{"compound": "monoclinic HfO2", "space_group": "P21/c", "system": "Nb-for-Hf substitution neighboring an Y-for-Hf substitution, charge +1, spin 1/2, about C1 symmetry, nucleus: O with 3 Hf at 2.06 to 2.17 Å, 2.62 Å from the atom with the most spin", "method": "hybrid DFT (HSE06)", "p-projected spin magnetization within the atom's PAW sphere [electrons]": 0.079}
{"compound": "α-Al2O3", "space_group": "R-3c", "system": "Hf on Al's site next to interstitial O, charge 0, spin 1/2, about C1 symmetry, nucleus: O with 4 Al at 1.86 to 1.98 Å, 2.27 Å from the atom with the most spin", "method": "hybrid DFT (HSE06)", "remark": "this charge is never the stable one", "p-projected spin magnetization within the atom's PAW sphere [electrons]": 0.030}
{"compound": "HfO4Zr", "space_group": "Pc", "system": "F-for-O substitution neighboring a Sc-for-Hf substitution, polar orthorhombic phase, Hf and Zr in alternate (001) planes, charge -1, spin 1/2, on the O site with 2 Hf and 1 Zr at a mean 2.11 Å, about C1 symmetry, nucleus: O with 2 Hf at 2.13 to 2.27 Å and 2 Zr at 2.14 to 2.17 Å, 2.17 Å from the atom with the most spin", "method": "hybrid DFT (HSE06)", "p-projected spin magnetization within the atom's PAW sphere [electrons]": 0.016}
{"compound": "rutile GeO2", "system": "Cu-for-Ge substitution, charge 0, spin 3/2, about Cs symmetry, nucleus: O with 2 Ge at 1.84 to 1.86 Å and 1 Cu at 1.90 Å, 1.9 Å from the atom with the most spin", "method": "hybrid DFT (HSE06)", "p-projected spin magnetization within the atom's PAW sphere [electrons]": 0.150}
{"compound": "α-quartz SiO2", "space_group": "P3221", "system": "Hf on Si's site next to S on O's site, charge +1, spin 1/2, about C1 symmetry, nucleus: O with 1 Si at 1.61 Å and 1 Hf at 1.93 Å, 2.81 Å from the atom with the most spin", "method": "hybrid DFT (HSE06)", "p-projected spin magnetization within the atom's PAW sphere [electrons]": 0.026}
{"compound": "baddeleyite (O2Zr)", "system": "La-for-Zr substitution neighboring a Sc-for-Zr substitution, charge -1, spin 1/2, about C1 symmetry, nucleus: O with 1 Sc at 2.04 Å, 1 Zr at 2.09 Å, 1 O at 2.12 Å and 1 La at 2.37 Å, with the most spin", "method": "hybrid DFT (HSE06)", "remark": "this charge is never the stable one", "p-projected spin magnetization within the atom's PAW sphere [electrons]": 0.420}
{"compound": "zircon-type HfO4Si", "system": "Y-for-Hf substitution, charge 0, spin 1/2, about C1 symmetry, nucleus: O with 1 Si at 1.60 Å, 1 Hf at 2.14 Å and 1 Y at 2.36 Å, 2.45 Å from the atom with the most spin", "method": "hybrid DFT (HSE06)", "remark": "the defect's images may have set the spin's place", "p-projected spin magnetization within the atom's PAW sphere [electrons]": 0.066}
{"compound": "beta-Ga2O3", "space_group": "C2/m", "system": "Al-for-Ga substitution neighboring a Fe-for-Ga substitution, charge 0, spin 5/2, on the Ga site with 6 O at a mean 2.00 Å and the Ga site with 6 O at a mean 2.00 Å, about C1 symmetry, nucleus: O with 2 Ga at 1.83 Å and 1 Fe at 1.96 Å, 1.96 Å from the atom with the most spin", "method": "hybrid DFT (HSE06)", "p-projected spin magnetization within the atom's PAW sphere [electrons]": 0.084}